First-principles data

Within r2SCAN+rVV10, the reaction Si-H* + Y(MeCp)3 → Si-Y(MeCp)2* + MeCpH (ligand exchange on a hydrogen-ended surface) on Si(100)-(2×1), with one H on each dimer atom (1.18 nm² cell) (remark: so low a frequency is only rough) is found to have a lower bound on the magnitude of the unstable-mode frequency at the transition state of 78 1/cm.
Within r2SCAN+rVV10, the reaction O-H* + Si(NMe2)4 → O-Si(NMe2)3* + HNMe2 (first ligand exchange) on hydroxylated α-Al2O3(0001), with 15.3 bridging OH per nm² (1.37 nm² cell) (remark: so low a frequency is only rough) is found to have a lower bound on the magnitude of the unstable-mode frequency at the transition state of 158 1/cm.